| crystal | symmetry | case | theory | remark | result |
|---|---|---|---|---|---|
| MgPb2S3 | Immm, #71 | - | r2SCAN | - | a-axis length 3.969 angstrom; b-axis length 5.823 angstrom; lattice parameter c 12.34 angstrom; volumetric mass density 6.228 g/cm^3; mean nearest-neighbour distance 2.751 angstrom |
| La3Cd2 | I4/mmm, #139 | - | HSEsol | - | softest optical mode frequency at q = 0 (negative if unstable) 45.03 1/cm |
| Sn3WSSe7 | Pm, #6 | - | rVV10 | - | volume 25.9 Å³ per atom |
| GeBi4Te7 | P-3m1, #164 | - | optB88-vdW | without LO-TO splitting | top zone-centre optical mode 140 1/cm |
| TiNb2CN2 | Amm2, #38 | - | HSE06 | - | calculated band gap E_g 0.00 eV |
| AgSnGaF6 | P3 | +3% biaxial strain in the (0001) plane | GLLB-SC | - | calculated smallest valence-to-conduction band gap at the same k-point 5.605 eV |
| BaO4Br2 | Ccce, #68 | - | BLYP+D3(BJ) | - | static dielectric constant ε_0 6.7 |
| Cs2GeCl5Br | I4mm | -0.8% uniaxial strain along [110] | HISS | - | calculated band gap E_g 3.86 eV |
| Cu3S2 | R32, #155 | using the Pd3S2 cell parameters | r2SCAN | - | mean nearest-neighbour distance 2.398 angstrom; mean distance d_avg of the 8 nearest atoms from the Cu site 2.619 angstrom |
| K2NiF4-type Rb2MgF4 | I4/mmm, #139 | - | DD-PBE0 | doubtful: the differences between the cells may be largely numerical noise or rounding | calculated smallest valence-to-conduction band gap at the same k-point 12.08 eV |
| AuCd-type NbPt | - | - | HSE06 | - | volume 16.0 Å³ per atom |
| fluorite-type AuIn2 | - | - | SOGGA11 | - | electronic density of states near the Fermi level (within about 0.2 eV) 0.331 states/eV per atom; mean Fermi speed 12.02 10⁵ m/s |
| LiTlZrF6 | P312 | -1.5% biaxial strain in the (0001) plane | r2SCAN | without LO-TO splitting | top zone-centre optical mode 577 1/cm |
| B5N2P2As | I-4m2, #119 | pressurized to 7.5 GPa | r²SCAN+rVV10 | - | volume 9.3 Å³ per atom |
| GeSe2 | I-42d, #122 | under biaxial strain of -3% in the (110) plane | r2SCAN | - | volume 27.4 Å³ per atom |
| NaCdIrH6 | F-43m | at 7.5 GPa | HSE06 | - | calculated band gap E_g 4.43 eV |
| Ti4NO | P2/m | - | PBEsol | - | softest optical mode frequency at q = 0 (negative if unstable) 163.3 1/cm |
| GaAlP2 | Cm, #8 | - | PBEsol+D3(BJ) | - | volume 20.1 Å³ per atom |
| Ga3AlBP5 | R3m | - | HSE06 | doubtful: it includes the strain energy of another functional's geometry | E_f -0.38 eV atom⁻¹ |
| Heusler HfCo2Ga | - | - | PET-OMat-S (machine-learned potential) | - | volume 13.6 Å³ per atom |
| CsKCl2 | R-3m | - | PBEsol | - | calculated band gap E_g 3.36 eV |
| AuCu2In | P4/mmm, #123 | - | PET-MAD-S 1.6 (machine-learned potential) | without LO-TO splitting | top zone-centre optical mode 185 1/cm |
| Sr2In2PAs | P-6m2, #187 | - | HSE06 | - | electronic density of states near the Fermi level (within about 0.2 eV) 0.542 states/eV per atom |
| Ba2LaAu | P4/mmm | - | AM05 | - | electronic density of states near the Fermi level (within about 0.2 eV) 1.441 states/eV per atom; mean Fermi speed 2.988 10⁵ m/s |
| CaYAsS | R3m, #160 | - | r2SCAN | - | E_f -2.07 eV atom⁻¹ |
| Mn3AuN | P-4m2, #115 | - | HSE06 | - | volume 14.0 Å³ per atom |
| CdSn2Se2Te | P3m1, #156 | under biaxial strain of +1.5% in the (0001) plane | PBEsol | - | softest optical mode frequency at q = 0 (negative if unstable) 47.11 1/cm |
| Hg3ZnTe4 | Amm2, #38 | - | r2SCAN | without LO-TO splitting | top zone-centre optical mode 158 1/cm |
| KLiSO4 | F-43m, #216 | - | MACE-MPA-0 (machine-learned potential) | without LO-TO splitting | top zone-centre optical mode 1082 1/cm |
| SnGe5 | P3m1, #156 | pressurized to 4.5 GPa | HSE06 | - | volume 23.4 Å³ per atom |
| Nb3W3Ge2Si | P-62m | - | LDA | - | electronic density of states near the Fermi level (within about 0.2 eV) 0.387 states/eV per atom |
| fluorite-type CoSi2 | Fm-3m, #225 | [111] axis strained uniaxially by -1% | WC | - | electronic density of states near the Fermi level (within about 0.2 eV) 0.341 states/eV per atom; mean Fermi speed 7.489 10⁵ m/s |